Formula, Space group, System, Method, Remark, Result
Mg3SSe2, #71, -, HSE06 hybrid DFT, -, calculated Eg (direct) 2.914 eV
SrCaSb, #139, -, r2SCAN meta-GGA, -, atomic volume 34.6 Å^3/atom
AgB, R-3m, -, r2SCAN meta-GGA, doubtful, Fermi-surface average of vF 8.874 10⁵ m/s
CaRuO4, #88, -, SevenNet-0 (machine-learned potential), -, atomic volume 13.4 Å^3/atom
InGaAl3P5, Imm2, +0.5% biaxial strain in the (001) plane, HSE06 hybrid DFT, -, calculated band gap 2.28 eV
NaBeAs, #194, -, HSE06 hybrid DFT, -, calculated Eg (direct) 2.196 eV
Hf2TiPt9, P-3m1, -1.5% biaxial strain in the (0001) plane, r2SCAN meta-GGA, -, atomic volume 15.5 Å^3/atom
AgCNTe, #58, -, GGA-PBEsol, without LO-TO splitting, maximum zone-center phonon frequency (no LO-TO splitting) 2164 cm-1